formula, symmetry, system, method, remark, substitutional energy [eV]
wurtsalt ZnZrN2, -, "Si substituting for N (6-fold site), 1/18 substitution", PBEsol, -, 4.0
Ti2ZnN MAX phase, -, "Pd substituting for Zn, 1/8 substitution", MACE-MPA-0 (machine-learned potential), -, -0.5
AgIn3P2Te2, P-4m2, "Pb substituting for In (next to 2 P and 2 Te), 1 in 12", PBEsol+D3(BJ), doubtful: it includes the strain energy of another functional's geometry, 1.2
MgCr4S8, R-3m, "Ti substituting for Cr (site 2 of 2), 1/8 substitution", mBEEF, doubtful: it includes the strain energy of another functional's geometry, -2.1
LaRhSn, P31m, "Bi substituting for Sn, 1/9 substitution", PBEsol, -, 0.2
ScGe2TaO8, I-4, "Nb substituting for Ta, 1/4 substitution", PBEsol, -, 0.7
Zr2TaRh, P4/mmm, "Sn substituting for Ta, 1/8 substitution", PET-MAD-S 1.6 (machine-learned potential), -, -1.0
ZrSnS4, P1, "Bi substituting for Sn (site 1 of 2), 1/4 substitution", rVV10, -, 0.8
La5InTe4, I4/m, "Se substituting for Te, 1/16 substitution", PBEsol, -, -0.7
AlB2-type magnesium diboride, -, "Nb substituting for Mg, 1/8 substitution", r²SCAN, -, -1.6
Rb2Cu2HfTe4, C222, "Se substituting for Te, 1 in 16", SG4, doubtful: it includes the strain energy of another functional's geometry, -0.6
rutile iridium dioxide, -, "Be substituting for Ir, 1/8 substitution", PET-OMat-S (machine-learned potential), -, -2.4
Co2WSi3, P-4m2, "Mo substituting for W, 1/4 substitution", WC, doubtful: it includes the strain energy of another functional's geometry, -0.2
SrHgPb, Cmc21, "Ta substituting for Sr, 1/8 substitution", TM, doubtful: it includes the strain energy of another functional's geometry, 5.0
Cs2ScCl5, P4/mmm, "Mg substituting for Sc, 1/4 substitution", HSE06, doubtful: it includes the strain energy of another functional's geometry, 4.8
rock-salt gallium(III) nitride, Fm-3m, "Pt substituting for Ga, 1/27 substitution", LDA, doubtful: it includes the strain energy of another functional's geometry, 2.4
Zn2In3, P63/mmc, "Cd substituting for In (10-fold site), 1/18 substitution", HSE06, -, 0.1
fluorite-type CoSi2, Fm-3m, "Re substituting for Si, 1 in 16", r²SCAN+SOC, -, 0.7
Ti4VGe3, C2/c, "W substituting for vanadium, 1/4 substitution", HSE06, -, 0.5
Cd3Se2Te, P31m, "Sb substituting for Cd (next to 4 Se), 1 in 18", r²SCAN, -, 2.5
Zr2InN MAX phase, -, "P substituting for N, 1/8 substitution", HSE06, -, 1.6
C49 zirconium disilicide, -, "Mn substituting for Si (next to 2 Si and 6 Zr), 1/36 substitution", AM05, doubtful: it includes the strain energy of another functional's geometry, 1.5
ZrTiSe2Te2, -, "P substituting for Te (site 4 of 4) in a sheet, 1 in 12", AM05, doubtful: it includes the strain energy of another functional's geometry, 0.8
FeIr3, Pm-3m, "Cd substituting for Fe, 1/8 substitution", SevenNet-0 (machine-learned potential), -, 1.3
HfZrTi2Se8, -, "Br substituting for Se (next to 2 Ti and 1 Zr) in a sheet, 1 in 32", r²SCAN, -, -0.6
LaAg5, P6/mmm, "Pt substituting for Ag (6-fold site), 1/30 substitution", SevenNet-l3i5 (machine-learned potential), -, -1.2
HfTi2N, Cmmm, "Si substituting for Ti, 1/18 substitution", HSE06, -, 1.9
La3Se4, I-43d, "Br substituting for Se, 1/16 substitution", HSE06, -, 1.0
Ca3LaPd4, P4/mmm, "Y substituting for Ca (next to 6 Ca and 8 Pd), 1/12 substitution", HSE06, -, -0.7
In2Ga6AsSb7, P1, "Mg substituting for In (site 2 of 2), 1 in 6", HSE06, -, 0.1
Hf3Ge2, P4/mbm, "Na substituting for Hf (4-fold site), 1/18 substitution", BLYP, doubtful: it includes the strain energy of another functional's geometry, 1.5
HfRuPdGa, I-4m2, "Ti substituting for Hf, 1/8 substitution", r²SCAN, -, 0.1